the gas-phase dissociative ionization e⁻ + HfCl2(NH2) → HfCl(NH2) + Cl⁺ + 2 e⁻; B2GP-PLYP-D3(BJ)//ωB97X-D3(BJ) (remark: not checked against measurements; the spin-orbit correction may lower a closed shell slightly too much); 0 K thermochemical threshold energy 18.10 eV
gas-phase reaction ScCl2(OiPr) → ScCl2 + OiPr; a collision-limit estimate on ωB97M-V//PBE0-D3(BJ) (remark: not checked against measurements; unsure, as CCSD(T) disagrees); common logarithm of an upper bound on the high-pressure-limit rate constant in s⁻¹ at 200 °C -35.3; common logarithm of an upper bound on the high-pressure-limit rate constant in s⁻¹ at 300 °C -25.9; common logarithm of an upper bound on the high-pressure-limit rate constant in s⁻¹ at 400 °C -19.2
gaseous Mo(OH)2, name: dihydroxomolybdenum; B2GP-PLYP-D3(BJ)//ωB97X-D3(BJ) (remark: not checked against measurements); IE_v 7.87 eV; adiabatic ionisation potential (AIP) 6.96 eV
oxygen vacancy near the Si4O5N2/Si(001) interface, 4.7 Å into the amorphous Si4O5N2 from interface 1, total charge 0, reaction: among the atoms of Si-Si + H2O, a step that breaks O-H and forms Si-H; HISS (remark: one path at one site in one model; a more direct path may be much lower; may include a change elsewhere in the stack; not checked against measurements); forward reaction barrier 0.10 eV; activation energy of the reverse reaction 3.81 eV
gas-phase electron-impact dissociative ionization e + MoO2F → MoO2⁺ + F + 2e; PBE0-D3(BJ)//ωB97X-D3(BJ) (remark: not checked against measurements); 0 K thermochemical threshold energy 14.43 eV
clean NiAl(110), surface Al atom (bonded to 6 Ni and 4 Al, and to F of the adsorbate; 0.1 Å above the adsorbate-free surface's top heavy atom) beside reacted WF6 (split into F5W (on Al and Ni) and F (on Al)), coverage 1.08 per nm²; r2SCAN on r2SCAN+rVV10 geometries (remark: other products may be lower); ground-state QTAIM charge of Al 1.81 e; Bader charge of Al with the core hole (hole charge included) 0.46 e
restructured amorphous Al2O3 bearing OH groups, of which 5.4 per nm² have been replaced with bromine, 1.11 nm² cell; r2SCAN+rVV10 (remark: a rebuilt layer, which a real surface needn't reach; one patch of a glass that a learned potential made); average Bader charge on added Br atoms coordinated to 1 Al -0.79 e; average Br-Al distance for added Br with 1 bonded Al neighbors 2.288 Å
monoclinic ZrO2 [P2_1/c, monoclinic], Ru-on-Zr substitution, net spin 2 μB at charge +2 and 3 μB at charge +1; HSE (remark: the spin is unsure; a lower electronic state was found; such values missed their lab check); effective mode energy in charge state +2, one-dimensional +2/+1 configuration coordinate 34 meV; lattice relaxation energy in charge state +1, starting from the relaxed structure of charge state +2 1.56 eV; dimensionless Huang–Rhys coupling constant S for the defect relaxing in charge state +1 from its charge +2 geometry 53; effective mode energy in charge state +1, one-dimensional +2/+1 configuration coordinate 26 meV; PL FWHM (0 K, electron capture, initial charge +2) 0.56 eV
MgCp2 adsorbed on bare α-quartz SiO2(0001), closed by siloxane bridges, coverage 0.70 per nm², intact; rev-vdW-DF2//r2SCAN+rVV10 (remark: not checked against measurements); E_slab+ads − E_slab − E_ads,free -0.40 eV
amorphous InGaZnO4 (cooled at 270 K/ps), In atom (bonded to 5 O; 2.20 Å from the defect) at an O vacancy holding one H (charge -1; as H on metal; the missing O was bonded to 1 In, 1 Ga and 2 Zn; nearest metals Ga at 1.9 Å, In at 2.2 Å, Zn at 2.2 Å, Zn at 2.7 Å and Zn at 3.6 Å); r²SCAN (remark: such values missed their lab check, which had only other elements; a learned potential made the glass; it may ionize in a larger cell; metals trap two of the electrons, and in HSE06 such forms are almost never as stable as charge +1); ¹¹⁵In quadrupole coupling C_Q (eQV_zz/h) -332 MHz; quadrupolar asymmetry 0.45
antipolar orthorhombic (Pbca) Hf0.5Zr0.5O2 doped with 6.25 cat.% Gd, charge-compensated by oxygen vacancies on 1.56% of the O sites, clamped to the polar phase's (111) plane at +2% biaxial strain, in its own lowest orientation, one quasi-random Hf15Zr15Gd2O63 cell; LDA (remark: not checked against measurements); ΔE vs. polar Pca21 film -10.1 meV per formula unit
fluorinated monoclinic HfO2(001), with 7.6 bridging F per nm², etch step *HfF2 + HCl(g) → *HfF2-Cl + H (on 1 O) (HCl splitting its H-Cl bond), 1.06 nm² cell; HSE06-D3(BJ)//r2SCAN+rVV10 (remark: not checked against measurements; the surface is metastable, as it has a lower form); energy change from the separated reactants to the product -1.44 eV